Calculated properties

ordered SnSe0.5S0.5 [Pmc21, #26] by r²SCAN → electron effective mass m* 0.23 mₑ
Pb2GaPd5 [I4/mcm, #140] by a learned potential, which relaxed it where DFT didn't → volume from machine-learning force field relaxation without DFT refinement 16.90 Å^3/atom, MLIP formation energy of the MLIP-relaxed structure -0.398 eV per atom, energy above the convex hull after relaxation with a machine-learned potential alone 75 meV atom⁻¹
HgCa2N [P-3m1, #164], wavelength: 1550, thickness: 10 by GGA-PBEsol → difference in %R between polarizations (λ = 1550 nm) 79 points
PdS2 [Pbca] by HSE → E_f -0.40 eV per atom; vs experimental value: formation enthalpy = -81.2 kJ/mol, or -0.281 eV/atom (298 K)
ScCl3 (scandium(III) chloride) [Immm, #71] by r²SCAN → high-frequency dielectric constant 3.38, minimum optical vibrational frequency 106 1/cm, maximum zone-center phonon frequency with LO-TO splitting 398 1/cm, highest principal index of refraction 1.91, largest principal Born effective charge of Sc 4.62 e
NpLi2S3 [Cmmm, #65] by r²SCAN → density 4.44 g cm⁻³, decomposition energy (negative if stable) -25 meV atom⁻¹, cohesion energy 4.45 eV per atom
thiogallate-type cadmium aluminum selenide by rev-vdW-DF2 → net spin moment 0.00 μ_B/atom
CsBrF2 [P4/mmm, #123] by HSE → calculated E_gap 4.23 eV
c-boron monophosphide by GW (G0W0@r2SCAN) → calculated E_gap 2.15 eV; vs experimental value: band gap = 2.0 eV (adamantine, 300 K)
BrCl (bromine chloride) [Cmcm, #63] by vdW-DF2 → density 3.02 g cm⁻³
Cu3Au-type Pt3Ge by GGA-PBEsol → net spin moment 0.00 μ_B/atom
Pt2CsSe3 [R-3m, #166] by r2SCAN+rVV10 (remark: without LO-TO splitting) → highest Γ-point phonon frequency 228 1/cm
CdClF [R-3m, #166] by the Wannier-Mott model (on r2SCAN's masses and permittivity) → exciton binding energy in the hydrogenic Wannier model 0.492 eV, Wannier exciton Bohr radius a_X 4.8 Å
LuCuB4 [Cmmm] by r²SCAN → net spin moment 0.00 μ_B/atom
K2NaAlH6 [Fm-3m] by r²SCAN → E_f -0.35 eV per atom
PbPtC4N4 [P2/c, #13] by r2SCAN+rVV10 → E_f 0.23 eV per atom